When Li₂NaKSe₂ (space group P4mm) is calculated with DFT (PBEsol), the bulk modulus is 28 GPa.
We ran rVV10 on IrCrTe (space group Cmcm) and found that its bulk modulus is 57 GPa.